Simulation summary

## β-Si₃N₄(0001) slab terminated by 6.0 NH₂ and 6.0 NH per square nanometer of surface, N atom (in BCl2H5HfN3; bonded to 2 H and Hf) of the adsorbed product of the step Hf-N-H* + BCl3 → Hf-N-BCl2* + HCl (earlier: HfCl4 binds at N-H and loses Cl as HCl, then NH3 replaces the grafted group's Cl with NH2, releasing HCl (three times)), coverage = 0.67/nm2
r²SCAN ΔSCF on r²SCAN+rVV10 geometries results
remark: its lab check passed, but had no case like this; the product may have lower forms
N 1s BE (vs. E_vac of the adsorbate-free surface, one-point calibration to experiment): 400.82 eV
nitrogen 1s core-electron binding energy shift (ΔCEBE) from the same level in the substrate: 0.40 eV
initial-state term of ΔEB(N 1s) relative to the substrate line: -0.35 eV
final-state contribution to the N 1s core-level shift relative to the substrate peak: 0.75 eV

## HfO₂(-111) (monoclinic, fluorinated, F coverage 18.3 nm⁻²), N atom (bonded to 2 C and Hf, and to Hf of the surface; N-C 1.48 to 1.49 Å, N-Hf 2.35 Å, N-surface Hf 2.16 Å) of intact adsorbed Hf(NMe2)4, coverage = 0.76/nm2
r²SCAN ΔSCF on r²SCAN+rVV10 geometries results
remark: its lab check passed, but had no case like this; the surface is metastable, as it has a lower form; a bond of the surface opens
N 1s BE (vs. E_vac of the adsorbate-free surface, one-point calibration to experiment): 405.44 eV

## a-SiO₂ (4.1 OH/nm²), N atom (in C7H20NSi, which has no bond to the surface; bonded to H, 2 C and Si; donating an H bond to O) of reacted SiMe3(NEt2) (turned into C7H20NSi (with H from the slab, with no bond to the surface)), coverage = 0.69/nm2
r²SCAN ΔSCF on r²SCAN+rVV10 geometries results
remark: its lab check passed, but had no case like this; one small patch, and a learned potential made the glass; the surface is metastable, as it has a lower form; other products may be lower
N 1s BE (vs. E_vac of the adsorbate-free surface, one-point calibration to experiment): 405.91 eV

## clean Ru(0001), N atom (in C2H6N; bonded to 2 C, and to 2 Ru of the surface) of reacted Sn(NMe2)4 (split into C6H18N3Sn (on Ru) and C2H6N (on Ru)), coverage = 0.99/nm2
RPBE ΔSCF on r²SCAN+rVV10 geometries results
remark: its lab check passed, but had no case like this; other products may be lower
Fermi-referenced N 1s XPS binding energy calibrated to a single measured peak: 398.48 eV